With r²SCAN, we obtain for 119Sn Mössbauer spectroscopy of Sn4Co3 in R-3m a mean IS (vs. CaSnO3 or SnO2) of 1.88 mm/s.